crystal  symmetry  case  functional  remark  result  experiment
Heusler TaNi2Al  -  -0.5% biaxial strain in the (001) plane  HSE06 hybrid DFT  -  lowest q = 0 optical phonon frequency ν_opt (minus sign if imaginary) 132.6 cm-1  -
GaAl3N2P2  P3m1  -  MS1  -  atomic volume 15 A^3/atom  -
CaLaPdCu  Amm2  -  r2SCAN+rVV10  -  density of states within about 0.2 eV of the Fermi energy 0.667 states/eV per atom; average electron speed at the Fermi level 4.032 10⁵ m/s  -
SnGe3  Cm  -  r2SCAN meta-GGA  -  crystal density 5.434 g/cm^3; mean nearest-neighbour (NN) spacing 2.508 Å; a-axis length 13.82 Å; lattice constant b 4.171 Å; unit-cell parameter c 7.246 Å; β angle of the conventional unit cell 99.92 degrees  -
BaMgAsBr  P4/nmm  -  vdW-DF2  without LO-TO splitting  top zone-centre optical mode 260 cm-1  -
CsRb2KF4  Imm2  -  SG4  -  effective mass of electrons 0.55 m0  -
Cd3HgZn2Te6  P3m1  -  DFT-LDA  -  atomic volume 31 A^3/atom  -
AlN  P6_3/mmc  -  r2SCAN meta-GGA  -  lowest q = 0 optical phonon frequency ν_opt (minus sign if imaginary) 197.9 cm-1; mean phonon thermal conductivity κ_ph at a temperature of 300 K 52.45 W/(m·K); lattice thermal conductivity perpendicular to the c axis at 300 K 38.96 W/(m·K); κ_L along the c axis at 300 K 79.45 W/(m·K); lattice thermal conductivity (κ_xx + κ_yy + κ_zz)/3 at 300 K with one isotope per element 52.48 W/(m·K)  AlN (2H, P63mc): thermal conductivity = 2.85 W/(cm K); AlN (P63mc): thermal conductivity = 180 W/(m K) (ceramic, sintered); AlN (phase not stated): thermal conductivity = 254 W/(m K) (ceramic, 293 K, sintered with Y2O3 24 h at 1900 C, no grain boundary phase left, 0.04 wt% O, laser flash)